When an O atom (bonded to 2 Ga and 2 Zn; 3.01 Å from the defect) at interstitial H (charge -1; as H on metal; nearest metals In at 1.8 Å, Ga at 2.7 Å, Zn at 2.9 Å, Ga at 2.9 Å and In at 2.9 Å) in amorphous phase of InGaZnO4 (3 K/ps quench) is calculated with HSE06 on r2SCAN geometries (remark: such values missed their lab check; a learned potential made the glass; usually not the lowest form at this charge; includes a lasting rearrangement of the glass), the nuclear quadrupole coupling constant C_Q of ¹⁷O is -3.00 MHz.